{"formula": "Pd3Au3Zn2Al4", "sg": "P-3m1", "case": "(01-13) surface", "xc": "r2SCAN meta-GGA", "vacuum work function [eV]": 4.65}
{"formula": "MAB phase Mo2AlB2", "sg": "Cmmm", "case": "(010) surface", "xc": "DFT-LDA", "vacuum work function [eV]": 4.33}
{"formula": "MoNiB", "sg": "Pnma, #62", "case": "(001)-oriented surface, no spin", "xc": "r2SCAN meta-GGA", "vacuum work function [eV]": 4.80}
{"formula": "Ta2MnAl3", "sg": "R-3m", "case": "(02-21) surface", "xc": "r2SCAN meta-GGA", "vacuum work function [eV]": 4.21}
{"formula": "ScTi5N3", "sg": "C2/m, #12", "case": "(11-1)-oriented surface", "xc": "r2SCAN meta-GGA", "vacuum work function [eV]": 3.10}
{"formula": "Sc5ZrN4", "sg": "C2/m, #12", "case": "(100)-oriented surface", "xc": "r2SCAN meta-GGA", "vacuum work function [eV]": 2.63}
{"formula": "CoNiAl2", "sg": "Fm-3m", "case": "(210) surface", "xc": "r2SCAN meta-GGA", "vacuum work function [eV]": 4.44}
{"formula": "Zr4NbMoC2N2", "sg": "Pmma, #51", "case": "(001)-oriented surface", "xc": "r2SCAN meta-GGA", "vacuum work function [eV]": 2.40}
{"formula": "Ti2NF2", "sg": "P-3m1, #164", "case": "(0001)-oriented surface", "xc": "r2SCAN meta-GGA", "vacuum work function [eV]": 4.29}
{"formula": "Cu3Se2S", "sg": "Cmcm, #63", "case": "(100)-oriented surface", "xc": "r2SCAN meta-GGA", "vacuum work function [eV]": 5.50}
{"formula": "Ta2WN5", "sg": "C2/m, #12", "case": "(110)-oriented surface", "xc": "r2SCAN meta-GGA", "vacuum work function [eV]": 3.86}
{"formula": "Ti5Ga2", "sg": "Imma", "case": "(100) surface", "xc": "GGA-PBEsol", "vacuum work function [eV]": 4.33}